Crystal, Space group, Case, Theory, Remark, Result
IGZO (InGaZnO4), "P2/m, no. 10", "defect pair of Li substituting for Zn and an In vacancy defect (Li_Zn–Vac_In), with its cations ordered, on the In site with 6 O neighbours at a mean 2.19 Å, net spin 2 μB at charge 0 and 1 μB at charge -1", DD-r2SCAN, the same atoms are lower as another defect; such values missed their lab check, "relaxation energy in charge state 0, from the equilibrium geometry of charge state -1 1.17 eV; Huang–Rhys factor S for relaxation in charge state 0 from the geometry of charge state -1 37; ħΩ (charge 0, 0/-1 configuration coordinate) 27 meV; relaxation energy in charge state -1, from the equilibrium geometry of charge state 0 1.29 eV; Huang–Rhys factor S for relaxation in charge state -1 from the geometry of charge state 0 36; ħΩ (charge -1, 0/-1 configuration coordinate) 32 meV"
clean W(110) surface, -, "reaction Ta(NMe2)5 → Ta(NMe2)4* + NMe2* (Ta(NMe2)5 = pentakis(dimethylamido)tantalum) at a full inhibitor layer of acetylacetone (enol) (bound by Hacac → C5H7O2* + ½ H2; 2.7 per nm²), less one molecule per cell,, 1.48 nm² cell", r2SCAN+rVV10, -, r‡(Ta–N) for the reacting atoms 2.91 Å; r‡(N–W) for the reacting atoms 2.40 Å
amorphous SiO2 with 4.1 F per nm², -, "C atom (in C3H6O; bonded to 3 H and C; C-C 1.52 Å) of reacted acetone (inserted into a surface Si-O bond), coverage 0.69 per nm²", r2SCAN ΔSCF on r2SCAN+rVV10 geometries, "its lab check passed, but had no case like this; one small patch, and a learned potential made the glass; the surface is metastable, as it has a lower form; other products may be lower", binding energy Eb of the carbon 1s level with respect to the vacuum level of the surface without adsorbates (calibrated to one measured line) 290.86 eV
NiAl(110) slab with one Sc atom substituted at the Ni site 2.1 Å below its Al/Ni-terminated surface, -, -, rev-vdW-DF2, -, vertical offset of Sc above the highest atoms of the clean substrate -1.75 Å; Sc displacement from the ideal lattice site 0.39 Å; Sc–Ni NN distance 2.55 Å; Sc–Al NN distance 2.66 Å; Bader net atomic charge Q(Sc) 1.16 e; max. host atom displacement 0.53 Å
free-standing (210) slab of antipolar orthorhombic (Pbca) HfO2 with 5 cation layers, -, "indexed on a 10.0 × 5.2 × 5.0 Å cell, bare", r2SCAN+rVV10, not checked against measurements, "modulus of the in-plane polar displacement uIP (cations relative to anions, slab centre) 0.020 Å; unsigned cation–anion polar displacement along the film normal at mid-thickness 0.006 Å"
C14 CaMg2, -, r2SCAN structure, r2SCAN + Boltzmann transport with a constant mean free path, not checked against measurements, "transverse orbital magnetoresistance Δρ/ρ at Bλ = 100 T nm (averaged over three axes) 6.3 %; transverse orbital magnetoresistance Δρ/ρ at Bλ = 1000 T nm (averaged over three axes) 120 %; longitudinal orbital magnetoresistance Δρ/ρ at Bℓ = 100 T nm, averaged over three axes 2.6 %; longitudinal orbital magnetoresistance Δρ/ρ at Bℓ = 1000 T nm, averaged over three axes 31 %"
wurtzite AlN, P63mc, "Cd on Al's site, charge -1, atom: Al with 4 N at 1.83 to 1.91 Å, 3.1 Å from the defect", HSE06 ΔSCF on r2SCAN geometries, "such values missed their lab check, which had only other elements", Al 2p core-level binding energy shift from the defect-free crystal -0.67 eV
gaseous Ga2(OSiMe3)2Cl4 in the saturated vapor over solid Ga2(OSiMe3)2Cl4, -, "molecular crystal, space group P21/c, 2 formula units per primitive cell, hypothetical packing copied from the Al analogue", r2SCAN+rVV10//rev-vdW-DF2, the same calculation in rev-vdW-DF2 missed its lab check on differences between like compounds; melting and decomposition are ignored, equilibrium mole fraction at the temperature corresponding to a vapor pressure of 1 mmHg 1
symmetric tilt grain boundary on the (109) plane about the [010] axis in WSi2 (C11b structure), -, -, r2SCAN meta-GGA, not checked against measurements, ideal work of separation 3.45 J m⁻²
"amorphous mixed oxide of indium, gallium and zinc in the atomic proportions 1:1:2", -, "O atom (bonded to 1 In and 3 Zn; 3.09 Å from the defect) at an O vacancy holding two H (charge +2; as one H on metal and a hydroxyl; the missing O was bonded to 1 In and 3 Zn; nearest metals Zn at 2.0 Å, Zn at 2.0 Å, In at 2.1 Å, Zn at 2.4 Å and Zn at 3.6 Å)", r2SCAN meta-GGA, such values missed their lab check; a learned potential made the glass, ¹⁷O C_Q 1.63 MHz; EFG tensor asymmetry 0.53
surface reaction AlH3Cl(ads) + MoO2Cl(ads) → MoHO2Cl(ads) + AlH2Cl(ads) on Mo(110), -, -, harmonic transition-state theory on r2SCAN+rVV10//rev-vdW-DF2, "the same calculation in rev-vdW-DF2 missed its lab check on barriers; a bond is so stretched that an adsorbate may be little more than its pieces; the barrier may be far too high, as the path may not begin at the reactant's lowest pose; the path may not begin at the reactant's pose; only an estimate, as no saddle converged", "log₁₀(k1/s⁻¹), forward step, per site with θ = 1 for each adsorbed reactant, T = 200 °C 0.1; log₁₀(k1/s⁻¹), forward step, per site with θ = 1 for each adsorbed reactant, T = 300 °C 2.3; log₁₀(k1/s⁻¹), forward step, per site with θ = 1 for each adsorbed reactant, T = 400 °C 3.8"
amorphous ternary oxide containing gallium and zinc in a mole ratio of 2 to 1, -, "O atom (neighbours Ga at 1.84 Å (which has 4 O), Zn at 1.96 Å (4 O), Zn at 2.05 Å (4 O); 5.2 Å from the defect) at an O vacancy (charge +1; the missing O was bonded to 3 Ga; nearest metals Ga at 1.5 Å, Ga at 2.2 Å, Ga at 2.6 Å, Zn at 3.3 Å and Ga at 3.3 Å)", r2SCAN meta-GGA, not checked against measurements; a learned potential made the glass; this form is never the stable one in HSE06, Fermi contact coupling A_iso of ¹⁷O -67.9 MHz; oxygen-17 principal hyperfine parameter A of smallest magnitude -56.8 MHz; oxygen-17 principal hyperfine parameter A of intermediate magnitude -56.9 MHz; principal ¹⁷O HFCC (largest in magnitude) -90.0 MHz
an adlayer of C6H6 on Ru(0001), -, 1.59 nm² cell, r2SCAN+rVV10//rev-vdW-DF2, not checked against measurements, "average binding energy per adsorbate at 0.6 per nm², with negative meaning bound -2.84 eV; average binding energy per adsorbate at 1.3 per nm², with negative meaning bound -2.68 eV; average binding energy per adsorbate at 1.9 per nm², with negative meaning bound -2.55 eV; average binding energy per adsorbate at 2.5 per nm², with negative meaning bound -2.39 eV"
amorphous Ga-Zn oxide (Ga:Zn = 1:5), -, "O atom (bonded to 2 Ga and 1 Zn at 1.86 to 2.00 Å), defect-free, quenched sample 1", r2SCAN meta-GGA, such values missed their lab check; a learned potential made the glass, ¹⁷O C_Q 4.15 MHz; EFG tensor asymmetry 0.26
nickel impurity at the Σ5 (310)[001] symmetric tilt boundary in fcc rhodium, -, "substituting for Rh, 4.38 solute atoms per nm²", LDA + Landauer transport, the same calculation in r2SCAN missed its lab check on pure metals' clean boundaries; the functionals differ widely on the added resistance; what a magnetic solute adds depends strongly on the functional; the functionals differ on the solute's moment; may not be converged; its magnetic state is unsure, specific resistance of the spin-up channel 1.00 fΩ m²; specific resistance for spin-down electrons 1.00 fΩ m²
"amorphous mixed oxide of indium, gallium and zinc in the atomic proportions 1:3:2", -, "O atom (bonded to 3 Ga and 1 Zn at 1.88 to 2.21 Å), defect-free, quenched sample 7", LAK on r2SCAN geometries, such values missed their lab check; a learned potential made the glass, ¹⁷O C_Q -2.32 MHz
neutral Cl atom interacting with a neutral Pb atom in vacuum, -, "lowest electronic state found, spin-unrestricted", scalar-relativistic r2SCAN, -, ⟨S²⟩ value at R = 1.3 Å 0.76; ⟨S²⟩ value at R = 1.4 Å 0.76; ⟨S²⟩ value at R = 1.5 Å 0.76; ⟨S²⟩ value at R = 1.6 Å 0.76; ⟨S²⟩ value at R = 1.8 Å 0.75; ⟨S²⟩ value at R = 2 Å 0.75
interstitial H near the interface of Si3N4 on the polar faces of Al0.25Ga0.75N, -, "5.4 Å into the amorphous Si3N4 from interface 2, the N face, (000-1), of Al0.25Ga0.75N against Si3N4, bonded to 1 N at charge +1, bonded to 1 Si at charge -1", HSE06 hybrid DFT, one site in one model; one charge is only metastable; includes a wider rearrangement of the stack; not converged with the cell's size; this method missed its lab check; includes rebonding, mass-weighted displacement ΔQ between charge states +1 and 0 10.1 amu^½ Å
"D022 Al3Hf(112) with 16.4 O atoms per nm², deposited at random and annealed", -, "mean of 2 samples, 116 Å² surface cell", r2SCAN meta-GGA, not checked against measurements, k∥-conserving fraction of electron reflection 0.41; interband reflection fraction for electrons 0.34
interstitial hydrogen in amorphous indium zinc oxide (In:Zn = 2:1), -, "charge +1, as a hydroxyl whose O is bonded to Zn at 2.02 Å, In at 2.25 Å, In at 2.55 Å, with the next O 2.0 Å from H", r2SCAN meta-GGA, a learned potential made the glass; this method's wavenumbers just missed their lab check, calculated harmonic O-H stretch frequency 3505 cm⁻¹; oxygen–hydrogen bond length 0.978 Å; Bader atomic charge of H 0.59 e
layered hexagonal (held flat) ZnO with Be on 8.33% of the cation sites, -, "stress-free, one quasi-random Zn44Be4O48 cell", HSE06 on r2SCAN+rVV10 geometries, not checked against measurements, "highest occupied level relative to that of the wurtzite phase, aligned at the anions -0.07 eV; LUMO level relative to the wurtzite phase's LUMO, aligned at the anions 0.03 eV"
Lu2Ir3Si5, "Ibam, no. 72", "r2SCAN structure, axes c < a < b", r2SCAN + SOC, -, "ballistic-limit conductance per cross-sectional area, current crossing the (111) plane 0.209 ×10¹⁵ S/m²"
Langmuir–Hinshelwood step acac(a) + NH3(a) → Hacac(a) + NH2(a) over Ir(211), -, "Hacac: acetylacetone (enol), acac: acetylacetonate", RPBE//rev-vdW-DF2, not checked against measurements, ΔE_rxn (species adsorbed separately) 0.14 eV
corundum (aluminium oxide), -, "Al vacancy defect (Vac_Al), net spin 3 μB at charge 0 and 2 μB at charge -1", HISS, "the spin is unsure; the carrier changes its orbital on the way; from an extrapolated curve; such barriers missed their lab check, and real ones can be far lower", classical barrier for hole capture at charge state -1 (configuration-coordinate diagram) 0.05 eV
aqueous [Mn(HO2)(H2O)5]⁺, -, "octahedral, sextet, ligand bound by 1 O, protonated at O; ligand, in any protonation state: peroxide", ωB97M-V/SMD//B3LYP-D4 with no outer waters, -, HOMO level -8.532 eV; E(LUMO) (may correspond to a diffuse state) 0.442 eV; solvation free energy (continuum model) -368.1 kJ mol⁻¹; electric dipole moment with respect to the center of mass 11.21 D
clean Cu(111) surface, -, "reaction [C6H6N]* + RuCp2 → C5H5* + [C6H6N]Ru(C5H5) (RuCp2 = bis(cyclopentadienyl)ruthenium) at a full inhibitor layer of aniline (bound by aniline → C6H6N* + ½ H2; 5.4 per nm²), 1.48 nm² cell", optB88-vdW//r2SCAN+rVV10, "not checked against measurements; a higher saddle may lie on the way; a surface atom is drawn up, over an unknown barrier; an inhibitor lifts off the surface, over an unknown barrier; from a constrained structure, not a true saddle; includes a rearrangement of the surface; the products lie above the transition state; the top may be a constrained point on the way into the layer", ETS − E(separated reactants) 2.66 eV
HZO (HfZrO4), "Pc, no. 7", "Fe substituting for Hf (Fe_Hf), polar orthorhombic phase, Hf and Zr in alternate (001) planes, charge 0, spin 3, about C1 symmetry, nucleus: O with 2 Zr at 2.02 to 2.15 Å and 1 Fe at 2.03 Å, 2.03 Å from the atom with the most spin", HSE06 hybrid DFT, "a lower, rearranged state exists; the sign means little, as η is near 1", ¹⁷O CQ -2.05 MHz; asymmetry parameter of the electric-field-gradient (EFG) tensor 0.96
hydrogen-passivated silicon (001) 2×1 surface at −1.5% strain parallel to the surface, -, "reaction Ge (second layer) + Si (top layer) → Ge (top layer) + Si (second layer) (direct exchange between the top two layers; the two bonded atoms swap places directly, with no adatom or vacancy to help), 2.29 nm² cell", RPBE//r2SCAN+rVV10, not checked against measurements, ΔE_rxn 0.08 eV
fully strained (unrelaxed in-plane) epitaxial Co layer on Zn(0001), -, -, r2SCAN+rVV10, this method missed its lab check on wetting, "per-atom atomization energy of the first adsorbed monolayer, to free atoms and the bare substrate 4.00 eV; E_buried − E_overlayer per film atom, for the first monolayer under the top substrate layer -0.66 eV"
gallium(III) nitride (GaN), "P6_3mc, no. 186", "Cr replacing Ga at a screw-type threading dislocation with a c-type Burgers vector, Burgers vector [0001], line along [0001], lowest core structure found, one defect per 10.4 Å of line", HSE06 on r2SCAN geometries, the same calculation in r2SCAN missed its lab check in Si, "Eb to the dislocation (q = +1, Eb > 0 attractive) 1.16 eV; Eb to the dislocation (q = 0, Eb > 0 attractive) 1.32 eV"
second transition state in the aqueous cleavage of the B-F bond of [B(OH)2F-F]⁻ by water, -, "3 further explicit waters, in pure water, dissociative path; at this point: B-O forms", ωB97M-V/SMD//B3LYP-D4, -, intrinsic atomic orbital partial charge on the central boron atom 0.99 e; IAO atomic charge on the departing F atom -0.71 e; forming-bond B–O Wiberg index 0.29
β-Si3N4(0001) with 6.0 NH2 and 6.0 NH per nm², -, "band of the twist of NH2 bonded to two Si (mixed with the Mo-N stretch of N bonded to Mo and Si; the higher in wavenumber of 2 such; one mode per cell) at the reacting site after the step N-MoF5* + N2H4 → N-MoF4(NHNH2)* + HF (earlier: MoF6 binds at N-H and loses F as HF; one surface proton had also moved), 1.5 nm² cell", r2SCAN+rVV10, not checked against measurements; the product may have lower forms, surface-normal component of the infrared intensity per cell 67 km/mol